DFT results

compound  symmetry  case  theory  remark  result
surface reaction HfNCl$_3$_ads → HfNCl$_2$_ads + Cl_ads on HfN(100), Hf/N termination  -  -  RPBE//rev-vdW-DF2  this method puts whole depositions too far uphill; the program warned about an electronic state  Δ$_r$E for separately adsorbed species 0.18 eV
Si(100)-(2×1) with H-Si-Si-H surface dimers  -  reaction Si-H* + SiMe3Cl → Si-SiMe3* + HCl (ligand exchange on a hydrogen-ended surface), A = 1.18 nm² per surface cell  ωB97M-V//r2SCAN+rVV10 with a CCSD(T) cluster correction  not checked against measurements  activation energy from the adsorbed state 2.08 eV; relative energy of the transition state (zero = separated reactants) 1.70 eV; reverse barrier from the adsorbed products 1.00 eV; max(E$_j$ − E$_i$) over all states i and later states j of the reaction path, including the desorbed state 2.08 eV
reactant complex (RC) of the protolysis MoOF$_4$(g) + N$_2$H$_4$(g) → MoO(NH$_2$NH)F$_3$(g) + HF(g)  -  in the singlet electronic state  ωB97X-D3(BJ)  -  molar entropy at 298 K and 1 bar referenced to the isolated reactants -152.6 J/(mol K); sum of Hirshfeld charges on the atoms of the first reactant -0.20 e
stack of HfO$_2$ (monoclinic, (010) orientation) between TiN(001) electrodes with its oxygen content raised by 7.5 atoms/nm²  -  added F atom (bonded to 1 Ti at 1.98 Å and 1 Hf at 2.02 Å with an angle of 127°; 1.6 Å into the monoclinic HfO2(010) from the electrode's outer plane) at F on O's site (1.6 Å into the monoclinic HfO2(010) from the electrode's outer plane) in a stack  r2SCAN ΔSCF  atoms' shifts narrowly missed their lab check; one small model of the interface; the oxide's binding energies are probably too high  F 1s CEBE (zero at E$_F$, scale calibrated to one measured line) 685.24 eV
isolated neutral Cl–As atom pair  -  energies in the center-of-mass system, collision at zero impact parameter, lowest state found  scalar-relativistic MP2  not checked against measurements  closest-approach distance at 1 eV 1.670 Å; closest-approach distance at 3 eV 1.602 Å; closest-approach distance at 10 eV 1.456 Å; closest-approach distance at 30 eV 1.260 Å; closest-approach distance at 100 eV 0.991 Å; closest-approach distance at 300 eV 0.734 Å
defect-pyrochlore SrGeO3  -  stress-free, space group Fd-3m  HSE06 on r2SCAN+rVV10 geometries  not checked against measurements; the defect-pyrochlore cell's phonons weren't tested  calculated band gap 1.1 eV
the gas-phase reaction SbMe2Cl → SbMe2 + Cl  -  -  PBE0-D3(BJ)  -  Sb-Cl bond length to the leaving ligand in the reactant 2.370 Å; total Mayer-Wiberg bond order to the leaving ligand 0.81; relaxed force constant of the bond that breaks 199 N/m; total Bader charge of the departing ligand in the reactant complex -0.59 e; vertical electronic dissociation energy (unrelaxed fragments) 355 kJ/mol
a-In$_2$O$_3$  -  In atom (bonded to 5 O; 2.48 Å from the defect) at interstitial H (charge -1; as a hydroxyl; nearest metals In at 2.5 Å, In at 2.5 Å, In at 2.6 Å, In at 2.8 Å and In at 2.8 Å)  DFT (r2SCAN)  not checked against measurements; a learned potential made the glass; it may ionize in a larger cell; metals trap two of the electrons, and in HSE06 such forms are almost never as stable as charge +1; includes a lasting rearrangement of the glass; without the cell's charged background, about 0.2 eV higher per unit of positive charge; with the core hole its sign may differ  In 1s BE shift (initial state only) vs. mean In BE of the defect-free film -0.15 eV; initial-state In 1s core-level shift (CLS) from the same atom's binding energy in the pristine structure -0.30 eV
gaseous S(OH)(OEt)  -  name: ethoxo(hydroxo)sulfur  binary-encounter-Bethe (BEB) theory on Hartree-Fock orbitals with an ωB97M-V threshold  not checked against measurements  total electron impact ionisation cross-section at 70 eV 11.5 Å²; total electron impact ionisation cross-section at 100 eV 11.4 Å²; total electron impact ionisation cross-section at 200 eV 9.33 Å²; total electron impact ionisation cross-section at 500 eV 5.60 Å²; total electron impact ionisation cross-section at 1000 eV 3.43 Å²
the gas-phase dissociative electron attachment e⁻ + CF3CH2CHF2 → CF3CH2 + CHF2⁻  -  parent molecule: 1,1,1,3,3-pentafluoropropane  B2GP-PLYP-D3(BJ)//ωB97X-D3(BJ)  not checked against measurements  minimum energy thermochemically required for the reaction at 0 K 3.33 eV
InP  -  cobalt interstitial  r2SCAN+rVV10 with HSE06 band edges  a lower state may be missing; a charge may not be stable; a further charge may be stable  max. stable charge state q 2 e
α-cristobalite SiO$_2$(101) slab with 4.9 single Si–OH groups per square nanometer of surface  -  reaction O-SiH(NMe2)2* + NH2 → O-SiH(NMe2)(NMeCH2)* + NH3 (hydrogen abstraction by a radical; following O-H* + SiH(NMe2)3 → O-SiH(NMe2)2* + HNMe2; the grafted Si is bonded to one O of the surface), in-plane supercell area of 1.63 nm²  r2SCAN+rVV10  charges from the smooth valence density  Bader charge Q$_B$ (reacting C, TS) 0.41 e; Bader charge Q$_B$ (reacting H, TS) 0.18 e; Bader charge Q$_B$ (reacting N, TS) -0.99 e
NiSi$_2$  Fm$\bar{3}$m, no. 225  tungsten substitutional on silicon  PBEsol + defect scattering theory  not checked against measurements; the real crystal may never be dilute in its defects  specific residual resistivity (dilute limit) 51.0 μΩ cm per at.%
Ta at the Mo(110)/TiN(111) coincidence interface with Ti-terminated TiN  -  areal solute density 1/0.98 nm⁻², commensurate 14:13 surface cells, θ = 0.8°, ε(TiN) = 0.2%, -2.7%  DFT (r2SCAN)  this method missed its lab check; an idealized interface, with no sites tried inside the TiN  effect of solute on work of separation, per solute atom, Rice-Wang (positive = cohesion-enhancing, negative = embrittling), Mo-side fracture surface carrying the solute -0.09 eV; change in work of separation per area for cleavage that leaves the solute on molybdenum -0.01 J/m²
the reaction 2 Ru(chd)(CO)3(g) + 3 SiH2I2(g) → Ru2Si3(s) + 2 chd(g) + 6 CO(g) + 3 H2(g) + 3 I2(g)  -  chd: 1,3-cyclohexadiene  ωB97M-V with measured sublimation enthalpies and rev-vdW-DF2's formation energy of the solid  this method missed its lab check  enthalpy of reaction at 298 K 3.46 eV
Al$_2$O$_3$(0001) (α phase, clean surface)  -  C atom (in CH3; bonded to 3 H, and to Al of the surface; one of 2 alike) of reacted InMe3 (split into CH3In (on O) and 2 × CH3 (on Al)), adsorbate coverage of 0.73 per nm²  HSE06 ΔSCF on r2SCAN+rVV10 geometries  not checked against measurements; other products may be lower  E$_B$(C 1s) − E$_B$(C 1s, C bonded to 3 H and In in gas-phase InMe3) -1.07 eV
pristine TiN(100)  -  bis(cyclopentadienyl)ruthenium adsorbed on a full inhibitor layer of ethanol (bound by EtOH → C2H5O* + ½ H2; 6.7 per nm²), less one molecule per cell,, A = 1.78 nm² per cell  rev-vdW-DF2//r2SCAN+rVV10  not checked against measurements; its electronic state is in doubt  energy change on adsorption of the intact molecule (negative if bound) -0.61 eV
HfO$_2$:Gd (6.25 cat%) in the monoclinic P21/c phase with compensating V_O on 1.56% of sites  -  in-plane cell vectors of the polar phase's (001) plane scaled by -2% biaxial strain, own orientation of lowest energy, one special quasi-random Hf$_{30}$Gd$_2$O$_{63}$ cell  HSE06 on r2SCAN+rVV10 geometries  not checked against measurements; 4f levels left out  calculated band gap (counting any defect levels) 5.4 eV
In-Ga-Zn oxide (amorphous, 1:1:4 metal atomic ratio)  -  Zn atom (bonded to 5 O; to 4 O without the defect; 2.68 Å from the defect) at interstitial H (charge +1; as a hydroxyl; nearest metals Zn at 2.4 Å, Ga at 2.5 Å, Zn at 2.7 Å, Zn at 2.7 Å and Zn at 2.7 Å)  HSE06 on r2SCAN geometries  such values missed their lab check; a learned potential made the glass; includes a lasting rearrangement of the glass  C_Q(⁶⁷Zn) -18.0 MHz
F$_6$Hg$_3$Nb  P$\bar{3}$1m, no. 162  r²SCAN geometry  hybrid DFT (HSE06)  without dispersion, so weakly bound layers or chains may lie too far apart  average Fermi velocity 18.1 ×10⁵ m/s
InGaZnO$_4$ in a low-density amorphous state at 5.53 g/cm³  -  In atom (neighbours O at 2.08, 2.12, 2.15, 2.22 and 2.31 Å; H at 1.91 Å; nearest metal Zn at 3.12 Å; 1.91 Å from the defect) at an O vacancy holding two H (charge +2; as one H on metal and a hydroxyl; the missing O was bonded to 4 In; nearest metals In at 2.3 Å, In at 2.3 Å, In at 2.3 Å, In at 2.6 Å and Ga at 3.6 Å)  DFT (r2SCAN)  such values missed their lab check, which had only other elements; a learned potential made the glass  ¹¹⁵In quadrupolar coupling constant C_Q -178 MHz; quadrupolar asymmetry 0.51
amorphous ternary In-Sn-O oxide, In:Sn = 1:1 by atom count  -  -  DFT (r2SCAN)  a learned potential made the glass; not checked against measurements  share of linked metal-oxygen polyhedra that share a corner 69 %; share of linked metal-oxygen polyhedra that share an edge 30 %; share of linked metal-oxygen polyhedra that share a face 1 %
gaseous InClI2  -  name: chlorodiiodoindium  binary-encounter-Bethe (BEB) theory on Hartree-Fock orbitals with an ωB97M-V threshold  not checked against measurements  total electron impact ionisation cross-section at 70 eV 16.3 Å²; total electron impact ionisation cross-section at 100 eV 15.2 Å²; total electron impact ionisation cross-section at 200 eV 11.6 Å²; total electron impact ionisation cross-section at 500 eV 6.64 Å²; total electron impact ionisation cross-section at 1000 eV 4.01 Å²
amorphous In-Ga-Zn oxide (In:Ga:Zn = 1:1:2)  -  Ga atom (bonded to 4 O; 3.99 Å from the defect) at an O vacancy (charge +2; the missing O was bonded to 1 In, 1 Ga and 2 Zn; nearest metals Zn at 2.4 Å, In at 2.4 Å, Zn at 2.6 Å, Ga at 2.8 Å and Ga at 3.6 Å)  LAK on r2SCAN geometries  such values missed their lab check; a learned potential made the glass; includes a lasting rearrangement of the glass  gallium-71 quadrupolar coupling C_Q 10.6 MHz